Calculated properties

formula; space group; theory; volume [Å³ per atom]
GaLiS4Ta; Imma; MACE-MPA-0 (machine-learned potential); 19.8